Computed values

Formula	System	Functional	Remark	¹⁷O C_Q [MHz]
low-density non-crystalline InGaZnO4 (mass density 5.53 g/cm³)	O atom (bonded to 2 In and 1 Zn; 3.93 Å from the defect) at an O vacancy holding one H (charge +1; as H on metal; the missing O was bonded to 1 In, 1 Ga and 1 Zn; nearest metals Zn at 1.9 Å, In at 2.1 Å, Ga at 2.7 Å, Zn at 3.4 Å and Zn at 3.4 Å)	HSE06 on r2SCAN geometries	such values missed their lab check; a learned potential made the glass; includes a lasting rearrangement of the glass; the sign means little, as η is near 1	-4.19
amorphous In-Ga-Zn oxide (In:Ga:Zn = 1:1:2)	O atom (bonded to 1 Ga and 2 Zn; 2.64 Å from the defect) at an O vacancy holding two H (charge 0; as two H on metals; the missing O was bonded to 3 In and 1 Zn; nearest metals In at 2.1 Å, Zn at 2.3 Å, In at 2.5 Å, In at 2.6 Å and Zn at 3.4 Å)	LAK on r2SCAN geometries	such values missed their lab check; a learned potential made the glass; includes a lasting rearrangement of the glass; the sign means little, as η is near 1	-2.91